| Compound | Space group | Case | Functional | Result |
|---|---|---|---|---|
| Ti2CSi | Pmn21 | (100) surface plane, 4.5-Å-thick slab | r²SCAN+rVV10 | workfunction 3.98 eV |
| Co2NiSi6 | I4/mmm | (100) surface plane, 3.8-Å-thick slab | DFT (PBE) | average nearest-neighbour interatomic distance 2.295 Å; film thickness (nucleus to nucleus) 2.085 Å; closest atom–atom distance 2.276 Å |